Crystal  Symmetry  Theory  Bulk modulus [GPa]  lab value
SnTaS$_{3}$  P$\bar{1}$  r2SCAN+rVV10  38  -
CaB4O7  Pnma  r²SCAN  150  -
Be$_{2}$AlCN  P6$_{3}$/mmc  r²SCAN  208  -
Lu2Ge2O7  P21  r²SCAN  164  -
perovskite CuSeO3  Pnma  r2SCAN+U  62  -
reidite (ZrSiO$_{4}$)  I4$_{1}$/a  r²SCAN  246  ZrSiO4 (zircon, I41/amd): bulk modulus = 227.98 GPa (single crystal, 298 K, adiabatic, Hill average from single-crystal elastic constants, ultrasonic pulse)
Ag2MgSnSe4  I-4  r2SCAN+rVV10  51  -
Y$_{2}$Cu$_{2}$O$_{2}$(OH)SeS  R$\bar{3}$m  r2SCAN+D4  83  -
BaGe2Se5  Fd-3m  r2SCAN+rVV10  29  -
Ta$_{20}$C$_{19}$  C2/m  r²SCAN  326  -
RhPdCu$_{2}$ZnAl$_{3}$  R3m  r²SCAN  159  -
Ba3PtZrSe4S2  Cc  r²SCAN  40  -